PET-OMat-S (machine-learned potential) gives Sr₂SiO₄ (I4/mmm, tetragonal) (remark: without LO-TO splitting) a highest zone-center phonon frequency of 591 cm⁻¹.
PET-OMat-S (machine-learned potential) gives Pb₂ScNbO₆ (P4/mmm, tetragonal) a volume of 13.9 Å³ per atom.
r2SCAN+D3(BJ) predicts that MgZnY₄Sc₂N₂ (I4/mmm, tetragonal) has a formation energy of -0.95 eV per atom.
r2SCAN+D3(BJ) predicts that CsSrCO₃F (P6̄m2, hexagonal) has a theoretical smallest direct gap of 4.843 eV.
DFT-PBEsol gives MgHfO3 (R3c) (remark: without LO-TO splitting) a highest zone-center phonon frequency of 761 cm⁻¹.
DFT-PBEsol predicts that ZrRhPdCu (Pmmm, orthorhombic) has a formation energy of -0.65 eV per atom.
DFT (r2SCAN) predicts that ordered Sn₁.₅Si₁.₅Pb (Amm2, orthorhombic) has a density of states within about 0.4 eV of the Fermi level of 0.144 states/eV per atom and a highest zone-centre vibration of the computed cell of 383.5 cm⁻¹.
PBEsol+DMFT gives VFe₂Ni (R3̄m, rhombohedral) a largest lasting moment of a d shell in the paramagnet of 1.554 μB, a largest instantaneous moment of a d shell of 2.270 μB and a mass enhancement of the quasiparticles of 3.070.
MACE-MPA-0 (machine-learned potential) gives Pt7Ni (Fm-3m) (-1% biaxial strain in the (001) plane) an energy relative to the unstrained cell of 2.183 meV/atom and a mean in-plane stress, positive in tension of -2.373 GPa.
DFT-PBEsol gives CaAg₂SnSe₄ (I4̄, tetragonal) a theoretical band gap of 0.53 eV.
HISS gives Tl₂Ga₂S₃Te (P3m1, trigonal) (external pressure of 1 GPa) a theoretical smallest direct gap of 0.921 eV.
SevenNet-0+D3(BJ) (machine-learned potential) predicts that HfSn₃S₃Se₅ (P3m1, trigonal) (uniaxial strain ε = +1.5% along [112̄0]) has a volume of 23.9 Å³ per atom.
DFT (r2SCAN) gives FrLaS₂ (P6₃/mmc, hexagonal) (using the FrLuS₂ cell parameters) a theoretical smallest direct gap of 2.502 eV.
BLYP predicts that BaCuZnIn (R3m) has a theoretical band gap of 0.00 eV.
DFT (LDA) gives Mg3HgS4 (P-43m) (-0.75% uniaxial strain along [001]) a volume of 22.4 Å³ per atom.
r2SCAN+rVV10 predicts that Au₃ZnAl₂ (P4/mmm, tetragonal) has a density of states within about 0.2 eV of the Fermi level of 0.250 states/eV per atom.
In experiments on unstrained CuAlSe2 (chalcopyrite, I-42d), the band gap is 2.67 eV. GW (G₀W₀@HSE06) gives CuAu-ordered CuAlSe₂ (+1.6% axial strain along [110] at fixed cross-section) a theoretical band gap of 2.28 eV.
DFT (LDA) gives CsRb₂I₃ (P3̄m1, trigonal) a lowest optical phonon at the zone centre (negative if imaginary) of 43.77 cm⁻¹.
HISS gives ScCu₂Zn (Fm3̄m, cubic) a volume of 14.9 Å³ per atom.
PBEsol+D3(BJ) gives CaLa₂SnO₆ (R3, rhombohedral) a hole mass (harmonic mean over directions) of 1.422 m_e.
r2SCAN+D3(BJ)-ATM predicts that AlB2-type ScB2 (P6/mmm) has a density of states within about 0.4 eV of the Fermi level of 0.272 states/eV per atom, a Drude plasma energy (mean over directions) of 5.617 eV, a Drude plasma energy (in the basal plane) of 5.746 eV, a Drude plasma energy (along c) of 5.351 eV, a resistivity times mean free path, ρλ (mean over directions) of 10.46 10⁻¹⁶ Ω m² and a resistivity times mean free path, ρλ (in the basal plane) of 9.854 10⁻¹⁶ Ω m².
rev-vdW-DF2 gives Sr₃MgIn₂ (P4/mmm, tetragonal) a density of states within about 0.2 eV of the Fermi level of 0.639 states/eV per atom.
hybrid DFT (HSE06) predicts that Na₂CdGeS₄ (I4̄, tetragonal) (remark: without LO-TO splitting) has a highest zone-center phonon frequency of 391 cm⁻¹.
HSE12s gives Ag₂CdGeSe₂Te₂ (Fmm2, orthorhombic) (remark: doubtful) a hole mass (harmonic mean over directions) of 0.215 m_e.